r2SCAN+SOC run on ScPt5P (P4/mmm), neutral Sc-on-Pt antisite (11-fold site), 28-atom cell finished: density of states within about 0.4 eV of the Fermi level = 0.303 states/eV per atom
OFR2 run on Hf₃Ta₂S₃Se₇ (P3m1) finished: density of states within about 0.4 eV of the Fermi level = 0.327 states/eV per atom
DFT-PBEsol run on Ca₅Ir₃O₁₂ (P6̄2m), cobalt-for-iridium substitution, 1 of 6 replaced (remark: doubtful: the cells may be in different spin or electronic states, so their differences needn't come from the stated change) finished: density of states within about 0.4 eV of the Fermi level = 0.434 states/eV per atom
MS-PBEl run on TaVSi2As2 (P4mm) finished: density of states within about 0.4 eV of the Fermi level = 0.249 states/eV per atom
DFT-PBEsol run on Sc₅SbBi₄ (Immm), neutral scandium vacancy (site 1 of 3), calculated in a cell of 30 atoms finished: density of states within about 0.4 eV of the Fermi level = 0.355 states/eV per atom
SG4 run on SrNbIr₂Al (I4̄m2) finished: density of states within about 0.4 eV of the Fermi level = 0.797 states/eV per atom
DFT-r2SCAN run on Ti6PtIn (Pm-3) finished: density of states within about 0.4 eV of the Fermi level = 1.107 states/eV per atom
rev-vdW-DF2 run on Y₃AuAl₃Si₂ (P31m), neutral gold vacancy, calculated in a cell of 54 atoms finished: density of states within about 0.4 eV of the Fermi level = 0.426 states/eV per atom
HSEsol run on LaPdGeP (P4/nmm), neutral lanthanum vacancy, calculated in a cell of 32 atoms finished: density of states within about 0.4 eV of the Fermi level = 0.398 states/eV per atom
vdW-DF3-opt1 run on La₂Pd₄As₃Te (P4̄m2), neutral antisite arsenic on the palladium sublattice (site 3 of 3), calculated in a cell of 30 atoms finished: density of states within about 0.4 eV of the Fermi level = 0.460 states/eV per atom
DFT (LDA) run on CrS₂ (Pa3̄) finished: density of states within about 0.4 eV of the Fermi level = 0.372 states/eV per atom, spin polarisation near the Fermi level = -64.50 %, largest spin moment on one atom = 2.335 μB
DFT-PBEsol run on Ir (I4/mmm), Nb substituting for Ir, 1 in 36 finished: density of states within about 0.4 eV of the Fermi level = 0.908 states/eV per atom